Simulation summary

Compound; Space group; Functional; Result
cubic ZnCo2Ta; Fm-3m; r²SCAN; "shear modulus 107 GPa; Young's modulus 272 GPa; Poisson ratio 0.27; density 11.8 g/cm³; hydrostatic bulk modulus 194 GPa; universal anisotropy index 0.57"
trigonal ScLa2S3; P-3m1; r²SCAN; "elastic constant (C11) 140 GPa; elastic constant (C12) 45.3 GPa; elastic constant (C13) 76.5 GPa; elastic constant (C33) 127 GPa; elastic constant (C44) 70.0 GPa; elastic constant (C14) 28.1 GPa"
trigonal Bi2RhMg; P-3m1; r²SCAN; "interband ε2 (0.5 eV) 35; interband ε2 (0.75 eV) 28; interband ε2 (1 eV) 30; interband ε2 (1.25 eV) 33; interband ε2 (1.5 eV) 33; interband ε2 (2 eV) 22"
CsLa2AgSe4; Cmcm; r2SCAN+rVV10; calculated band gap 1.67 eV
monoclinic Cu3ZrGe2; C2/m; r²SCAN; "interband ε2 (0.5 eV) 52; interband ε2 (0.75 eV) 44; interband ε2 (1 eV) 34; interband ε2 (1.25 eV) 25; interband ε2 (1.5 eV) 22; interband ε2 (2 eV) 21"
AuScO3; Cmmm; r²SCAN; "shear modulus 56.4 GPa; Young's modulus 151 GPa; Poisson ratio 0.34; density 7.49 g/cm³; hydrostatic bulk modulus 154 GPa; universal anisotropy index 2.4"
monoclinic NbLaBa2O6; P21/c; r²SCAN; calculated least direct gap 3.70 eV
monoclinic NpLiKBr5; C2/c; r2SCAN+rVV10; electron mass (along c) 34 m_e
orthorhombic Au6Pd5Zr; Immm; r²SCAN; resistivity times mean free path along worst axis 18.1 ×10⁻¹⁶ Ω m²
tetragonal AgPd4Sr2Sb3; P-4m2; r²SCAN; "states at the Fermi level per eV per atom of its element (Sr 4d) 0.38; states at the Fermi level per eV per atom of its element (Pd 4d) 0.32; states at the Fermi level per eV per atom of its element (Ag 4d) 0.052; states at the Fermi level per eV per atom of its element (Sb 5s) 0.044; states at the Fermi level per eV per atom of its element (Sb 5p) 0.57"
cubic GdLiFr2I6; Fm-3m; r2SCAN+rVV10; "mean Bader basin volume (Fr) 46.4 Å³; mean Bader basin volume (Li) 4.1 Å³; mean Bader basin volume (Gd) 17.9 Å³; mean Bader basin volume (I) 51.7 Å³"
SrRuO4F; C2/m; r²SCAN; "electron mass (along a) 10 m_e; electron mass (along b) 11 m_e; electron mass (normal to the ab plane) 34 m_e"